- S2Te4Ti3 (space group P1, no. 1): HSE06+D3(BJ) (remark: doubtful: the cell and its end members may not have kept one structure) mixing enthalpy with respect to R3m TiTe2 and R3m TiS2 9.845 meV atom⁻¹